| crystal | space group | case | functional | result |
|---|---|---|---|---|
| ZrTa2C3 (zirconium tantalum carbide) | #12 | dilute solid solution of copper | r2SCAN | Cu solution enthalpy 2.84 eV; copper solution energy E_sol at saturation 2.84 eV; ΔV per Cu atom 8.5 Å^3; enthalpy of solution at saturation relative to that from the pure element 0.00 eV |
| Pd3PtB2 | P21 | - | r2SCAN | net magnetic moment μ 0.00 μB per atom |
| GaCl3 (gallium trichloride) | #162 | - | r2SCAN+rVV10 | B0 21 GPa |
| Cd3SnSF6 | #1 | - | r2SCAN | G 19 GPa; E 49 GPa |